{"compound": "LiSrCuCl₆", "space_group": "P312", "method": "r²SCAN", "ρ [g/cc]": 2.845, "average distance from each atom to its closest neighbor [Å]": 2.436, "a-axis lattice constant [Å]": 6.336, "unit cell dimension c [Å]": 6.227, "mean interatomic distance between chlorine and its 2 nearest neighbouring atoms [Å]": 2.432}
{"compound": "Ge₄SeTe₃", "space_group": "Cmmm", "method": "PBEsol", "ρ [g/cc]": 6.329, "average distance from each atom to its closest neighbor [Å]": 2.878, "a-axis lattice constant [Å]": 8.228, "unit-cell parameter b [Å]": 11.65, "unit cell dimension c [Å]": 4.118, "mean bond length between the Ge site and its 6 nearest neighbours [Å]": 2.912}
{"compound": "Mg₂Al₅In", "space_group": "C222", "method": "r²SCAN", "ρ [g/cc]": 3.366, "average distance from each atom to its closest neighbor [Å]": 2.905, "a-axis lattice constant [Å]": 5.892, "unit-cell parameter b [Å]": 8.444, "unit cell dimension c [Å]": 5.917, "mean interatomic distance between indium and its 12 nearest neighbouring atoms [Å]": 2.978}
{"compound": "GaB2N2Sb", "space_group": "P3m1", "method": "r2SCAN+rVV10", "ρ [g/cc]": 5.333, "average distance from each atom to its closest neighbor [Å]": 1.924, "a-axis lattice constant [Å]": 2.738, "unit cell dimension c [Å]": 23.12, "average distance from the Sb site to its first coordination shell [Å]": 2.918}
{"compound": "NaAgZnSnS4", "space_group": "I-4", "method": "HSE06", "ρ [g/cc]": 3.831, "average distance from each atom to its closest neighbor [Å]": 2.445, "a-axis lattice constant [Å]": 5.491, "unit cell dimension c [Å]": 12.74, "mean interatomic distance between silver and its 4 nearest neighbouring atoms [Å]": 2.595, "mean interatomic distance between sodium and its 4 nearest neighbouring atoms [Å]": 2.687}
{"compound": "K₂TiH₅", "space_group": "P4/mmm", "method": "PBEsol", "ρ [g/cc]": 1.591, "average distance from each atom to its closest neighbor [Å]": 2.094, "a-axis lattice constant [Å]": 6.141, "unit cell dimension c [Å]": 3.627, "mean bond length between the Ti site and its 6 nearest neighbours [Å]": 1.844}
{"compound": "YIn", "space_group": "R3̄m", "method": "PBEsol", "ρ [g/cc]": 6.647, "average distance from each atom to its closest neighbor [Å]": 3.208, "mean interatomic distance between indium and its 8 nearest neighbouring atoms [Å]": 3.209}
{"compound": "Cu₃AlGa₂O₆", "space_group": "C2/m", "method": "PBEsol", "ρ [g/cc]": 5.933, "average distance from each atom to its closest neighbor [Å]": 1.874, "a-axis lattice constant [Å]": 5.077, "unit-cell parameter b [Å]": 8.794, "unit cell dimension c [Å]": 5.927, "cell angle beta (conventional cell) [deg]": 106.6}